crystal & symmetry & system & theory & remark & substitutional energy [eV] \\
\hline
2H-TaS$_{2}$ & P6$_{3}$/mmc, hexagonal & P$_{\mathrm{S}}$ center, 1-in-16 replacement & r2SCAN+D3(BJ) & doubtful: the cells may differ in a second way, such as a distortion that only some of them made, so their differences needn't come from the stated change & 2.09 \\
In$_{2}$Ga$_{2}$Al$_{3}$As$_{7}$ & Cm, monoclinic & Sb$_{\mathrm{As}}$ center (site 3 of 4), 1-in-14 replacement & mBEEF & doubtful: it includes the strain energy of another functional's geometry & 0.81 \\